DFT results

With r²SCAN+U, we obtain for double perovskite Ca2CrMoO6 a mean spin splitting in the top 1 eV of filled states of 0.018 eV and a mean spin splitting in the bottom 1 eV of empty states of 0.022 eV.